{"compound": "tetragonal Ca1 O6 Sr1 Ti2", "space_group": "I-42m", "system": "(001)-plane biaxial strain: -3.6%", "method": "BLYP", "direction-averaged hole mass mh (harmonic mean) [m0]": 0.877}
{"compound": "tetragonal ordered Rb0.6Na0.4Br", "space_group": "I4/mmm", "system": "at 8 gigapascals", "method": "DFT (PBE)", "volume change [%]": -26.48}
{"compound": "elpasolite Rb2NaScF6", "method": "HSE06 hybrid DFT", "calculated bandgap [eV]": 9.3}
{"compound": "rhombohedral N2 V1 Zr1", "space_group": "R-3m", "system": "at 4 gigapascals", "method": "DFT (PBEsol)", "volume [Å³/atom]": 10}
{"compound": "hexagonal N3 Nb2 Ta1", "space_group": "P-6m2", "system": "(0001)-plane biaxial strain: -1.5%", "method": "r2SCAN meta-GGA", "volume [Å³/atom]": 11}
{"compound": "8H-ZnS", "system": "at 6 gigapascals", "method": "DFT-LDA", "electron effective mass m* [m0]": 0.18, "lab value": "ZnS (hexagonal (C6v)) at ambient pressure: electron mass = 0.28 m_e (single crystal)"}
{"compound": "monoclinic Na4 O3 Sn1", "space_group": "Cc", "system": "(100)-plane biaxial strain: -1.6%", "method": "DFT (PBEsol)", "volume [Å³/atom]": 16}
{"compound": "tetragonal Ag1 Cu1", "space_group": "P4/mmm", "system": "+3% uniaxial deformation along [001], cell otherwise fixed", "method": "MS2", "electronic DOS in a window of about ±0.2 eV centered on the Fermi energy [states/eV per atom]": 0.279, "mean Fermi speed [10⁵ m/s]": 10.13}
{"compound": "trigonal As1 Ga1 In1 N1", "space_group": "P3m1", "method": "revPBE", "calculated bandgap [eV]": 0.0}
{"compound": "Pt1 S4 Zr1", "system": "2D sheet, +1% in-plane uniaxial strain perpendicular to the shortest lattice vector", "method": "DFT (PBE)", "EA [eV]": 5.3}
{"compound": "cubic Mg1 S1", "space_group": "Fm-3m", "system": "constrained to the MgSe lattice", "method": "HSE06 hybrid DFT", "calculated minimum direct band gap [eV]": 3.730}
{"compound": "CrNiTe2", "space_group": "P-3m1", "method": "SevenNet-l3i5 (machine-learned potential)", "K0 [GPa]": 74}
{"compound": "Cs2SnBr6", "space_group": "Fm-3m", "method": "rVV10", "softest optical mode frequency at q = 0 (negative if unstable) [cm-1]": 34.60}
{"compound": "tetragonal Se10 Ta3 V1", "space_group": "P-4", "method": "DFT (PBEsol)", "enthalpy of formation [eV atom⁻¹]": -0.3}
{"compound": "orthorhombic Se5 Sn1 W1", "space_group": "Pmn21", "system": "at 2.5 gigapascals", "method": "r2SCAN+rVV10", "electronic DOS in a window of about ±0.4 eV centered on the Fermi energy [states/eV per atom]": 0.497}
{"compound": "ReMoO6", "space_group": "P6/mmm", "method": "DFT (PBEsol)", "mass density [g cm⁻³]": 5.311, "nearest-neighbor distance averaged over all atoms [Å]": 1.883, "lattice parameter along the a axis [Å]": 7.357, "c-axis lattice parameter [Å]": 7.566, "⟨d⟩ from the Re site to its 6 NNs [Å]": 1.884}
{"compound": "LuMn4Al8", "space_group": "I4/mmm", "system": "at 4 GPa", "method": "DFT (PBEsol)", "lattice parameter along the a axis [Å]": 8.606, "c-axis lattice parameter [Å]": 4.842, "mass density [g cm⁻³]": 5.654, "nearest-neighbor distance averaged over all atoms [Å]": 2.532, "shortest center-to-vertex distance in the Al coordination polyhedron [Å]": 2.486, "longest Al–neighbour distance in the first coordination sphere [Å]": 3.102}
{"compound": "LaFeSi", "space_group": "P4/nmm", "system": "-1% uniaxial strain along [110]", "method": "DFT (PBE)", "volume [Å³/atom]": 20}
{"compound": "orthorhombic Bi1 Nb1 O6 Sr2", "space_group": "Pmm2", "system": "at 8 gigapascals", "method": "DFT (PBEsol)", "lattice parameter along the a axis [Å]": 4.014, "lattice constant b [Å]": 7.812, "c-axis lattice parameter [Å]": 4.723, "mass density [g cm⁻³]": 6.425, "nearest-neighbor distance averaged over all atoms [Å]": 2.068, "shortest center-to-vertex distance in the Sr coordination polyhedron [Å]": 2.377}
{"compound": "Cd4SeSTe2", "space_group": "Pm", "system": "-2.4% biaxial strain in the (001) plane", "method": "HSE06 hybrid DFT", "calculated bandgap [eV]": 0.7}
{"compound": "SiSn", "space_group": "P3m1", "system": "+1.5% biaxial strain in the (0001) plane", "method": "DFT (PBE)", "ε⊥ (normal to the (0001) plane) [%]": -0.821}
{"compound": "tetragonal Hf3 Nb2 O10", "space_group": "I4/mmm", "system": "(001)-plane biaxial strain: -1.2%", "method": "PET-MAD-S 1.6 (machine-learned potential)", "strain energy [meV atom⁻¹]": 6.223, "average in-plane normal stress (+ tensile, − compressive) [GPa]": -8.012}
{"compound": "monoclinic Co3 Ir1 Si4", "space_group": "Pm", "method": "DFT (PBEsol)", "electronic DOS in a window of about ±0.2 eV centered on the Fermi energy [states/eV per atom]": 0.429, "DOS spin polarization near EF [%]": -18.43, "largest atomic spin magnetic moment [μ_B]": 0.268}
{"compound": "monoclinic Ge1 Mg2 N4 Si1", "space_group": "Pc", "method": "PBEsol+D3(BJ)", "calculated bandgap [eV]": 3.4}